Computed values

Q: What does r2SCAN+rVV10//rev-vdW-DF2 give for the reaction cyclo[C(CH2CH3)(O)CHCHCHCH]* → (EtCp)* + O* on Rh(111) (remark: not checked against measurements; the slab's lower magnetic state isn't used)?
A: The reaction energy for separately adsorbed reactants and products is -1.17 eV.

Task: estimate the r2SCAN ΔSCF on r2SCAN+rVV10 geometries result for an N atom (bonded to 2 C and Hf, and to Mo of the surface; one of 3 alike) of intact adsorbed HfCp(NMe2)3 on pristine Mo(110) (coverage 0.89 × 10¹⁴ cm⁻²) (remark: not checked against measurements).
Answer: ΔBE(N 1s) vs. N bonded to 2 C and Hf in HfCp(NMe2)3(g) (adsorbate-free surface work function added) 0.57 eV, initial-state part of the N 1s shift (relative to N bonded to 2 C and Hf in gaseous HfCp(NMe2)3, after adding the adsorbate-free surface's work function) 2.72 eV and final-state (screening) part of the N 1s shift (relative to N bonded to 2 C and Hf in gaseous HfCp(NMe2)3, after adding the adsorbate-free surface's work function) -2.15 eV

Q: What does RPBE on rescaled rev-vdW-DF2 geometries give for Al in place of one Ir atom 4.4 Å below the Al/Ir-terminated IrAl(110) surface (remark: the same calculation in rev-vdW-DF2 missed its lab check on pure metals)?
A: The substitutional energy of Al at the Ir site (μ_Al and μ_Ir from the pure solids) is 1.80 eV.

Task: estimate the DFT (r2SCAN) result for a chromium-for-boron substitution in c-BN (most stable geometry for each charge state) (remark: not checked against measurements).
Answer: lowest principal elastic dipole moment at charge -1 and EF = Ev (positive sign: defect expands the lattice) 24.7 eV, intermediate principal value of the elastic dipole tensor (positive = expansive) for charge state -1, Fermi level at the VBM 30.7 eV and elastic dipole tensor, max. principal value (q = -1, EF at VBM, > 0 for expansion) 30.7 eV

Task: estimate the DFT (r2SCAN) result for B-substituted Si3Ge (P-4m2, 1.56% of Ge atoms replaced, dopant density 1.9×10²⁰ cm⁻³) (ordered alloy at its undoped r2SCAN lattice constants, regularly spaced neutral dopants with local -42m symmetry) (remark: not checked against measurements).
Answer: avg. NN bond length at the B atom 2.085 Å, B off-centering distance 0.00 Å and average first-shell distance around the replaced atom in the undoped lattice 2.396 Å

Q: What does DFT (r2SCAN) give for an O atom (bonded to 1 In, 1 Ga and 1 Zn; 3.29 Å from the defect) at an O vacancy (charge +2; the missing O was bonded to 2 In, 1 Ga and 1 Zn; nearest metals In at 2.0 Å, Zn at 2.1 Å, Ga at 2.3 Å, In at 2.8 Å and In at 2.8 Å) in amorphous InGaZnO4 quenched at 3 K/ps (remark: such values missed their lab check; a learned potential made the glass; includes a lasting rearrangement of the glass)?
A: The ¹⁷O NMR quadrupolar coupling parameter C_Q is 5.54 MHz and the asymmetry parameter of the nuclear quadrupole interaction is 0.23.

Task: estimate the PBE0-D3(BJ)//ωB97X-D3(BJ) result for the gas-phase electron-impact dissociative ionization SbCl3(NH3) + e⁻ → NH3⁺ + SbCl3 + 2e⁻ (remark: not checked against measurements).
Answer: thermodynamic threshold energy at 0 K 10.45 eV

Q: What does hybrid DFT (HSE06) give for fluorine incorporated in place of oxygen in the amorphous Ga2O3 network (relative to half a molecule each of F2 and O2, electron chemical potential at the CBM, O site originally bonded to Ga at 1.81, 1.89 and 1.90 Å) (remark: a learned potential made the glass; not checked against measurements; one site in one model)?
A: The E_form, charge state +1 is 0.38 eV.